DFT results

crystal  space group  method  remark  mixing energy relative to AlN and BN in the P63mc structure [meV atom⁻¹]
AlB3N4  P6_3mc, hexagonal  PBE+D2  doubtful: it includes the strain energy of another functional's geometry  219.4